Simulation summary

| Compound | System | Method | Remark | Average interatomic distance in the bonds that stretch [Å] | Cartesian force constant of the bonded pair projected onto the bond axis [eV/Å²] |
|---|---|---|---|---|---|
| amorphous SiO2 with 4.1 OH/nm² | band of the symmetric Hf-O stretch of OH bonded to Hf (mixed with the motion of the slab's own bonds; one mode per cell) at the reacting site before the step O-H* + O-Hf(OH)3* → (O)2Hf(OH)2* + H2O (earlier: HfCl4 binds at O-H and loses Cl as HCl, then H2O replaces the grafted group's Cl with OH, releasing HCl (three times)), cell area 1.5 nm² | r²SCAN+rVV10 | one small patch, and a learned potential made the glass | 1.926 | 23.9 |